hexagonal close-packed titanium, biaxial ε∥ = -1%, (0001) plane by PBE (remark: without LO-TO splitting) => maximum zone-center phonon frequency (no LO-TO splitting) 182 cm-1